Hf4ZnAlN2 in P-6m2 / DFT-r2SCAN / formation energy -1.11 eV/atom
YCuS2 in P3m1 / SevenNet-l3i5+D3(BJ) (machine-learned potential) / formation energy -1.48 eV/atom
Al8N4As3P in Cm / SevenNet-l3i5 (machine-learned potential) / formation energy -0.65 eV/atom
HfTiPd4 in Cmmm / RPA@r2SCAN / formation energy -0.74 eV/atom
SrCF in C2/m / DFT (LDA) / formation energy -2.11 eV/atom
CsZn2BO3Cl2 in R32 / SevenNet-l3i5 (machine-learned potential) / formation energy -1.87 eV/atom
TaTe5 in Cmcm / r2SCAN+D3(BJ) / formation energy -0.18 eV/atom
RhPt2Ni5 in I4/mmm / DFT-r2SCAN / formation energy -0.07 eV/atom
In3NAsSb in Cm / DFT-PBEsol / formation energy 0.05 eV/atom
Sc4Pt2AgZn in R-3m / DFT-r2SCAN / formation energy -0.87 eV/atom
Mo4ReS8Se2 in Cm, two-dimensional structure, number of layers: 1 / rVV10 / formation energy -0.68 eV/atom
BaY2SeS2 in C2/m / SevenNet-l3i5 (machine-learned potential) / formation energy -1.97 eV/atom
In5PAsSb3 in Imm2 / DFT-PBEsol / formation energy -0.09 eV/atom
Bi2STeCl2 in P3m1 / HSE06+D3(BJ) / formation energy -0.67 eV/atom
Ta2CoIrGe2 in Pmc2_1 / PET-OMat-S (machine-learned potential) / formation energy -0.43 eV/atom
HfNbAg in P4/nmm / DFT-r2SCAN / formation energy -0.08 eV/atom